First-principles data

## Ca6GeO8 (Fm-3m)
DFT-r2SCAN results
average net Bader charge per Ca atom: 1.54 e
average net Bader charge per Ge atom: 2.41 e
average net Bader charge per O atom: -1.46 e

## monoclinic Ti2Pd2SnGe (Pm)
DFT-r2SCAN results
formation enthalpy: -0.64 eV per atom

## D022 TaAl3 (I4/mmm)
DFT-r2SCAN results
C11: 269 GPa
C12: 105 GPa
C13: 59.7 GPa
C33: 302 GPa
C44: 117 GPa
C66: 148 GPa

## RuAu2Zn5 (I4/mmm)
DFT-r2SCAN results
ratio of absorption cross-section to particle volume for a small sphere suspended in water at wavelengths of 400 to 700 nm: 14 μm²/μm³
ratio of absorption cross-section to particle volume for a small sphere suspended in water at wavelengths of 700 to 1350 nm: 6.2 μm²/μm³

## LiAu3 (Pm-3m)
DFT-r2SCAN results
remark: metallic, and in good metals electrons carry most of the heat
electronic thermal conductivity κe at 300 K estimated using the Wiedemann-Franz law: 91 W/mK
B/G: 4.83
longitudinal sound velocity: 3.09 km s⁻¹
S-wave velocity VS: 1.24 km s⁻¹
average sound velocity: 1.41 km s⁻¹
Debye temp.: 165 K
minimum lattice thermal conductivity κ_min: 0.48 W/mK

## monoclinic Na2CaZrO4 (P2/m)
DFT-r2SCAN results
average QTAIM atomic volume of Na: 8.3 Å3
average QTAIM atomic volume of Ca: 11.2 Å3
average QTAIM atomic volume of Zr: 10.4 Å3
average QTAIM atomic volume of O: 16.2 Å3

## La4P2TeS (P2/m)
r²SCAN+rVV10 results
electric field gradient (EFG) Vzz at tellurium nuclei: -1.35 ×10²¹ V/m²
asymmetry parameter of the electric field gradient at Te: 0.97
electric field gradient (EFG) Vzz at sulfur nuclei: -0.29 ×10²¹ V/m²
asymmetry parameter of the electric field gradient at S: 0.74
abs(CQ) for S: 0.493 MHz
highest zero-field quadrupole resonance frequency of the S nuclei: 0.268 MHz

## Cs2NaCmBr6 (Fm-3m)
r²SCAN+rVV10 results
300 K effective density of valence-band states NV: 2.1e+20 per cm³
energy offset ΔE to the next same-spin valence band: 0.00 eV
separation of the valence-band edges of the two spin channels: 0.18 eV

## VCo5Pt6 (Immm)
DFT-r2SCAN results
N(EF): 0.47 per eV per atom

## ScUSe3 (Cmcm)
DFT-r2SCAN results
computed band gap including spin-orbit coupling: 0.17 eV

## monoclinic CaY3Mn4O12 (Pm)
DFT-HSE06 results
maximum absolute site-projected moment within Mn spheres: 3.35 μB

## tetragonal Li2CeMoO4 (I-4m2)
r²SCAN+U results
ρ_calc: 5.25 g/cm^3